First-principles data

We ran r2SCAN meta-GGA on TiAl3 in I4/mmm (D022 structure, in shear on (001) along [110], other stresses relaxed) and found that its distance between the Ti-Al neighbours that the load stretches most (at 17.5% shear strain) is 3.113 Å.